Calculated properties

Co substituting for Al at the Σ3 (112)[1-10] symmetric tilt grain boundary in CsCl-type NiAl (1.24 solutes per nm² of boundary) was studied in PBEsol + Landauer transport (remark: the same calculation in r2SCAN missed its lab check on pure metals' clean boundaries; the functionals differ widely on the added resistance; what a magnetic solute adds depends strongly on the functional; may not be converged), where its solute-induced increase in specific grain boundary resistance equals 0.131 fΩ m², its area-specific resistance equals 0.412 fΩ m², its mean electron reflection probability equals 30.2 % and its Landauer–Büttiker conductance per unit area equals 0.7332 ×10¹⁵ S/m².
interstitial C at the asymmetric 52.2° grain boundary (3 -4 0)/(2 -11 10) (Σ75) in fcc Ir (site ranked 82 of 160 from the most stable by a learned potential, 0.9 solute atoms per nm²) was studied in r2SCAN + Landauer transport (remark: this method missed its lab check on pure metals' clean boundaries), where its solute-induced increase in specific grain boundary resistance equals 0.021 fΩ m², its area-specific resistance equals 0.608 fΩ m², its R̄ (incident from (3 -4 0) grain) equals 55.5 %, its R̄ (incident from (2 -11 10) grain) equals 54.8 % and its Landauer–Büttiker conductance per unit area equals 0.9079 ×10¹⁵ S/m².
Within LAK + Landauer transport, B at the Σ9 symmetric tilt GB in bcc Mo with boundary plane (221) and tilt axis [1-10] (interstitial occupancy, solute areal density of 1.12×10¹⁴ cm⁻²) (remark: the same calculation in r2SCAN missed its lab check on pure metals' clean boundaries; may not be converged) is found to have a solute-induced increase in specific grain boundary resistance of 0.091 fΩ m², an area-specific resistance of 1.03 fΩ m², a mean electron reflection probability of 54.4 % and a Landauer–Büttiker conductance per unit area of 0.5253 ×10¹⁵ S/m².
Mn-doped Σ5 (210)[001] symmetric tilt grain boundary in fcc Rh (substitutional solute on the Rh site, 6.19 atoms nm⁻²) was studied in r2SCAN + Landauer transport (remark: this method missed its lab check on pure metals' clean boundaries; what a magnetic solute adds depends strongly on the functional; may not be converged), where its solute-induced increase in specific grain boundary resistance equals 0.242 fΩ m², its area-specific resistance equals 0.550 fΩ m², its mean electron reflection probability equals 56.5 % and its Landauer–Büttiker conductance per unit area equals 1.026 ×10¹⁵ S/m².
Cl substituting for Ru at the Σ7 (321)[-111] symmetric tilt grain boundary in CsCl-type RuAl (1.0 solute atoms per nm²) was studied in r2SCAN + Landauer transport (remark: this method missed its lab check on pure metals' clean boundaries; may not be converged), where its solute-induced increase in specific grain boundary resistance equals 0.15 fΩ m², its area-specific resistance equals 1.27 fΩ m², its mean electron reflection probability equals 63.4 % and its Landauer–Büttiker conductance per unit area equals 0.5000 ×10¹⁵ S/m².
Within LAK + Landauer transport, B substitutionals on Si sites at the (131) TB in C54 TiSi2 (1.37 solutes/nm², a < b < c setting) (remark: the same calculation in r2SCAN missed its lab check on pure metals' clean boundaries; may not be converged) is found to have a solute-induced increase in specific grain boundary resistance of -0.080 fΩ m², an area-specific resistance of 1.83 fΩ m², a mean electron reflection probability of 53.5 % and a Landauer–Büttiker conductance per unit area of 0.2919 ×10¹⁵ S/m².
S at the Σ27 (115)[1-10] symmetric tilt grain boundary in fcc Cu (substitutional solute on the Cu site, 3.01 atoms nm⁻²) was studied in PBEsol + Landauer transport (remark: the same calculation in r2SCAN missed its lab check on pure metals' clean boundaries; may depend on the cell's size; the solute changed the boundary's structure; may not be converged), where its solute-induced increase in specific grain boundary resistance equals 0.236 fΩ m², its area-specific resistance equals 0.358 fΩ m², its mean electron reflection probability equals 28.8 % and its Landauer–Büttiker conductance per unit area equals 0.8059 ×10¹⁵ S/m².
W solute at the (10-12)[1-210] STGB in hcp Ru (substitutional solute on the Ru site, 5.84 atoms nm⁻²) was studied in LAK + Landauer transport (remark: the same calculation in r2SCAN missed its lab check on pure metals' clean boundaries; may not be converged), where its solute-induced increase in specific grain boundary resistance equals 0.009 fΩ m², its area-specific resistance equals 0.560 fΩ m², its mean electron reflection probability equals 49.4 % and its Landauer–Büttiker conductance per unit area equals 0.8833 ×10¹⁵ S/m².
Within LAK + Landauer transport, P replacing Si at a (110) twin boundary in NiSi (MnP-type) (1.47 solutes per nm² of boundary) (remark: the same calculation in r2SCAN missed its lab check on pure metals' clean boundaries; may not be converged) is found to have a solute-induced increase in specific grain boundary resistance of 0 fΩ m², an area-specific resistance of 1.19 fΩ m², a mean electron reflection probability of 41.6 % and a Landauer–Büttiker conductance per unit area of 0.3496 ×10¹⁵ S/m².
O at the [1-10]-tilt Σ3 (111) symmetric grain boundary in bcc W (interstitial occupancy, solute areal density of 1.44×10¹⁴ cm⁻²) was studied in LAK + Landauer transport (remark: the same calculation in r2SCAN missed its lab check on pure metals' clean boundaries; may not be converged), where its solute-induced increase in specific grain boundary resistance equals -0.12 fΩ m², its area-specific resistance equals 1.56 fΩ m², its mean electron reflection probability equals 53.4 % and its Landauer–Büttiker conductance per unit area equals 0.3432 ×10¹⁵ S/m².
Within LAK + Landauer transport, Rh substituting for Al at the asymmetric 52.2° grain boundary (3 -4 0)/(2 -11 10) (Σ75) in CsCl-type RhAl (lowest arrangement found, 6.01 antisite atoms per nm²) (remark: the same calculation in r2SCAN missed its lab check on pure metals' clean boundaries; includes any change in the boundary's own structure; a lower structure may exist) is found to have a solute-induced increase in specific grain boundary resistance of -1.23 fΩ m².
the C11b MoSi2 (112)[1-10] symmetric tilt GB with Cu on Mo sites (2.44 solutes per nm² of boundary) was studied in r2SCAN + Landauer transport (remark: this method missed its lab check on pure metals' clean boundaries; the functionals differ widely on the added resistance; may not be converged; sensitive to the cell, as the crystal has few channels), where its solute-induced increase in specific grain boundary resistance equals 5.9 fΩ m², its area-specific resistance equals 20.7 fΩ m², its mean electron reflection probability equals 72.9 % and its Landauer–Büttiker conductance per unit area equals 0.03518 ×10¹⁵ S/m².